Calculated properties

Compound; Case; Method; Remark; Result
MgZnO₂ (space group 26, Pmc2₁) with an Ce concentration of 6.6×10²⁰ cm⁻³ on Mg sites (3.12% of them); neutral dopants arranged periodically in an ordered alloy, fixed undoped r2SCAN cell, without spin-orbit interaction; DFT-r2SCAN; not checked against measurements; dopant scattering potential for electrons (rms matrix element times cell volume, between states 0.56 Å⁻¹ apart and 0.78 eV from the band edge) 65 eV Å³
ZnO:P (P6₃mc) with [P] = 5.9×10²⁰ cm⁻³ (1.39% of Zn sites); regular array of uncharged dopant atoms, r2SCAN-optimized cell of the undoped host, site point group 3m, spin-orbit effects omitted; DFT-r2SCAN; not checked against measurements; dopant scattering potential for electrons (rms matrix element times cell volume, between states 0.40 Å⁻¹ apart and 0.54 eV from the band edge) 140 eV Å³
cubic SrTiO3 (Pm-3m) with Sn on 12.5% of the Ti sites (2.1×10²¹ cm⁻³); periodic array of neutral dopants, at the undoped r2SCAN lattice, no spin-orbit coupling; HSE06 on r2SCAN geometries; "not checked against measurements; forms that distort the whole host were lower"; dopant scattering potential for electrons (rms matrix element times cell volume, between states 0.80 Å⁻¹ apart and 0.09 eV from the band edge) 160 eV Å³
Zn₂SnO₄ (P₄₁₂₂) doped with Ge on 6.25% of the Sn sites (7.7×10²⁰ cm⁻³); periodically repeated neutral dopants, lattice constants fixed at the undoped r2SCAN values, no SOC; LAK on r2SCAN geometries; not checked against measurements; dopant scattering potential for electrons (rms matrix element times cell volume, between states 0.63 Å⁻¹ apart and 1.11 eV from the band edge) 11 eV Å³
ZnSe:Cl (F-43m, N_Cl = 3.4×10²⁰ cm⁻³, 1.56% of Se sites); periodically repeated neutral dopants, lattice constants fixed at the undoped r2SCAN values, no SOC; DFT-r2SCAN; not checked against measurements; dopant scattering potential for electrons (rms matrix element times cell volume, between states 0.48 Å⁻¹ apart and 0.94 eV from the band edge) 97 eV Å³
BP:Sn (F-43m, N_Sn = 6.7×10²⁰ cm⁻³, 1.56% of B sites); periodically repeated neutral dopants, lattice constants fixed at the undoped r2SCAN values, no SOC; DFT-r2SCAN; not checked against measurements; dopant scattering potential for electrons (rms matrix element times cell volume, between states 0.69 Å⁻¹ apart and 0.04 eV from the band edge) 5 eV Å³
Y-substituted InGaZnO₄ (R3m, 11.1% of the Zn sublattice, 1.4×10²¹ cm⁻³); Ga and Zn on separate crystal planes, periodically arranged neutral dopants, cell fixed to the undoped r2SCAN one, spin-orbit interaction omitted; LAK on r2SCAN geometries; not checked against measurements; dopant scattering potential for electrons (rms matrix element times cell volume, between states 0.73 Å⁻¹ apart and 1.51 eV from the band edge) 7 eV Å³
Sn_Ti-doped TiO₂ anatase (I41/amd) at 6.25% Ti-site occupancy (1.8×10^21 cm^-3); periodically repeated neutral dopants, lattice constants fixed at the undoped r2SCAN values, no SOC; TASK on r2SCAN geometries; not checked against measurements; dopant scattering potential for electrons (rms matrix element times cell volume, between states 0.66 Å⁻¹ apart and 0.12 eV from the band edge) 53 eV Å³
P-4m2 GaAlAs₂ with 3.4×10²⁰ Se atoms/cm³ occupying 1.56% of the As positions; neutral dopants arranged periodically in an ordered alloy, fixed undoped r2SCAN cell, without spin-orbit interaction; DFT-r2SCAN; not checked against measurements; dopant scattering potential for electrons (rms matrix element times cell volume, between states 1.11 Å⁻¹ apart and 0.00 eV from the band edge) 85 eV Å³
4H-SiC (P63mc) with Pb on 1.56% of the C sites (7.6×10²⁰ cm⁻³); periodic array of neutral dopants, site beside 4 Si (hexagonal), at the undoped r2SCAN lattice, site symmetry 3m, no spin-orbit coupling; DFT-r2SCAN; "not checked against measurements; another form is close in energy, and other methods may prefer it"; dopant scattering potential for electrons (rms matrix element times cell volume, between states 1.18 Å⁻¹ apart and 0.00 eV from the band edge) 110 eV Å³
Y_Sr-doped cubic SrTiO₃ (Pm-3m) at 6.25% Sr-site occupancy (1.0×10^21 cm^-3); periodically repeated neutral dopants, lattice constants fixed at the undoped r2SCAN values, no SOC; TASK on r2SCAN geometries; "not checked against measurements; forms that distort the whole host were lower"; dopant scattering potential for electrons (rms matrix element times cell volume, between states 0.80 Å⁻¹ apart and 0.09 eV from the band edge) 4 eV Å³
GaP:Te (F-43m, N_Te = 7.7×10²⁰ cm⁻³, 3.12% of P sites); periodically repeated neutral dopants, lattice constants fixed at the undoped r2SCAN values, no SOC; TASK on r2SCAN geometries; not checked against measurements; dopant scattering potential for electrons (rms matrix element times cell volume, between states 1.15 Å⁻¹ apart and 0.03 eV from the band edge) 120 eV Å³